compound	symmetry	system	method	remark	result	observed
rhombohedral ordered Sn0.9375Ge0.0625S2	R-3m, No. 166	(11-20) slab	r²SCAN	-	E_surf 0.42 J/m²	-
orthorhombic Nb15SiB16	Cmm2, No. 35	-	r²SCAN	-	net magnetization 0.00 μB per atom	-
tetragonal LiGd4Pd2Sb	I4/mcm, No. 140	-	r²SCAN	-	E_form -0.78 eV/atom	-
monoclinic ordered RuSe0.5S1.5	P21, No. 4	-	r²SCAN	-	density 6.69 g cm⁻³; formation energy with respect to competing phases 25 meV per atom; E_coh 4.63 eV/atom	-
hexagonal Ir3Si2	P-6m2, No. 187	-	r²SCAN	-	density 14.02 g cm⁻³; formation energy with respect to competing phases 498 meV per atom; E_coh 6.32 eV/atom; D(EF) 0.66 per eV per atom	Ir3Si2 (hexagonal, P63/mmc): density = 15.22 g/cm³
tetragonal La2Pd2O5	P42/m, No. 84	-	HSE06	-	calculated E_gap 2.86 eV	-
cubic Zr3N4	-	Sc interstitial defect	r²SCAN	-	excess volume of the cell with one added Sc atom over the pristine cell 166.8 Å³; ΔM_tot of the cell on adding one Sc atom 0.00 μ_B	-
Zr2I3Br	Pmn21	(010) surface	r²SCAN	-	E_surf 0.19 J/m²	-
orthorhombic Sc4S3	Cmcm, No. 63	-	r²SCAN	-	net magnetization 0.00 μB per atom	-
Hf2TiO6	P42/mnm	-	r2SCAN, with faces that a learned potential relaxed and DFT didn't	-	nanoparticle formation energy ΔEf at a size of 5 nm, using slab models relaxed only with a machine-learned interatomic potential -3.463 eV/atom	-
monoclinic La6BiSe3	P21/m, No. 11	-	r²SCAN	-	cell volume per atom 33.5 Å^3/atom	-
monoclinic YHf5N6	C2/m, No. 12	-	r²SCAN	100% if the elements aren't told apart	relative area of the most exposed facet family in the Wulff construction 66 %	-